DFT results

Task: estimate the PET-OMat-S (machine-learned potential) result for NiCuZnAl (P4mm).
Answer: V/N 13 Å^3/atom

Task: estimate the HISS+SOC result for In2Sb (P63/mmc).
Answer: V/N 27 Å^3/atom

Task: estimate the AM05 result for ordered Mg0.5Zn0.5Te (P-4m2) ((100)-plane biaxial strain: +1.5%).
Answer: V/N 32 Å^3/atom

Q: What does DFT (r2SCAN) give for Ba2AuCu (R3m)?
A: The V/N is 38 Å^3/atom.

Task: estimate the DFT (LDA) result for LaSc2F3At6 (Cm).
Answer: V/N 27 Å^3/atom

Task: estimate the HISS result for Y3AgZn2 (P4/mmm).
Answer: V/N 23 Å^3/atom

Q: What does PET-OMAD-S (machine-learned potential) give for HgPb3S4 (P-43m)?
A: The V/N is 32 Å^3/atom.

Task: estimate the r2SCAN+rVV10 result for AgCuCdGeSe4 (I-4).
Answer: V/N 24 Å^3/atom

Task: estimate the HISS result for ThSiSe (I4/mmm).
Answer: V/N 23 Å^3/atom

Q: What does hybrid DFT (HSE06) give for HgGa4Sb4Te (R3m)?
A: The V/N is 30 Å^3/atom.

Q: What does DFT (PBEsol) give for MnFe2 (Cmcm) ((100)-plane biaxial strain: -1.2%)?
A: The V/N is 10 Å^3/atom.

Q: What does r2SCAN+D3(BJ)-ATM give for Cu2GaAlOSe3 (P1)?
A: The V/N is 18 Å^3/atom.

Q: What does hybrid DFT (HSE06) give for CaNiRuGe2 (I-4m2)?
A: The V/N is 17 Å^3/atom.

Q: What does DFT (r2SCAN) give for Pb4Hg2SnTe7 (R3m)?
A: The V/N is 33 Å^3/atom.

Q: What does DFT (r2SCAN) give for AlB3Sb3As (Pm)?
A: The V/N is 19 Å^3/atom.

Q: What does DFT (r2SCAN) give for ZrNi4Ga (F-43m)?
A: The V/N is 13 Å^3/atom.